DFT results

| crystal | case | method | remark | forward barrier [eV] | reverse barrier [eV] | reaction energy (final less initial state) [eV] |
|---|---|---|---|---|---|---|
| a Ga dangling bond (backed by three As) near the interface of Al2O3 on In0.5Ga0.5As(110) | 1.2 Å into the In0.5Ga0.5As from interface 1, the upper (110) face of In0.5Ga0.5As against Al2O3, total charge 0, reaction: Ga-H → bare Ga + H on a nearby anion | hybrid DFT (HSE06) | one path at one site in one model; not checked against measurements | 2.51 | 0.93 | 1.59 |